DFT results

At the HSE level, Ba3MgO in Pm-3m shows a density of states N(E) averaged over approximately EF ± 0.4 eV of 0.750 states/eV per atom.

According to r2SCAN+rVV10, neutral antisite Fe on the Si sublattice in Fe10 Si2 Zr1 in C2/m, no. 12 (supercell of 26 atoms) has a density of states N(E) averaged over approximately EF ± 0.4 eV of 0.553 states/eV per atom, a spin polarization P close to the Fermi level of -23.06 %, a net spin magnetization integrated over the cell of 50.01 Bohr magnetons and a maximum spin magnetic moment on a single atom of 2.881 Bohr magnetons.

According to r2SCAN+SOC, neutral antisite Ta on the Nb sublattice (site 1 of 5) in ordered Ta0.125Nb0.875As0.125P0.875 in P2, no. 3 (supercell of 32 atoms) has a density of states N(E) averaged over approximately EF ± 0.4 eV of 0.218 states/eV per atom.

According to r²SCAN, a Mg-for-Si substitution in Al1 Co2 Si2 in P-3m1, no. 164 (25% Mg doping) has a density of states N(E) averaged over approximately EF ± 0.4 eV of 0.619 states/eV per atom.

At the HSE level, a neutral Ge vacancy (site 3 of 7) in ordered Sn0.5Ge0.5 in R3m, no. 160 (supercell of 42 atoms) shows a density of states N(E) averaged over approximately EF ± 0.4 eV of 0.161 states/eV per atom.

According to r2SCAN+SOC, a Ga-for-Si substitution (site 4 of 5) in C8 Si5 Ta3 in Pm, no. 6 (1 out of 10) has a density of states N(E) averaged over approximately EF ± 0.4 eV of 0.338 states/eV per atom.

At the LDA level, a Nb-for-Mo substitution in AlB2-type molybdenum diboride (5.56% Nb doping) shows a density of states N(E) averaged over approximately EF ± 0.4 eV of 0.467 states/eV per atom.

According to mBEEF, a sheet of KOsOCl4 has a density of states N(E) averaged over approximately EF ± 0.4 eV of 0.489 states/eV per atom, a spin polarization P close to the Fermi level of -38.01 % and a maximum spin magnetic moment on a single atom of 0.437 Bohr magnetons.

According to r2SCAN+SOC, a Pd-for-Pt substitution in Ge1 Hf1 Pt1 in P31m, no. 157 (1 out of 9) has a density of states N(E) averaged over approximately EF ± 0.4 eV of 0.350 states/eV per atom.

At the WC level, Ge1 Hf2 in I4/mcm, no. 140 (remark: doubtful) shows a density of states N(E) averaged over approximately EF ± 0.4 eV of 0.423 states/eV per atom.

At the GGA-PBEsol level, a neutral C interstitial defect in Ag1 Ga7 in Fm-3m, no. 225 (supercell of 32 atoms) shows a density of states N(E) averaged over approximately EF ± 0.4 eV of 0.392 states/eV per atom.

According to HSE, Co9 Si2 Th1 in I4_1/amd, no. 141 has a density of states N(E) averaged over approximately EF ± 0.4 eV of 0.341 states/eV per atom, a spin polarization P close to the Fermi level of 7.16 % and a maximum spin magnetic moment on a single atom of 1.900 Bohr magnetons.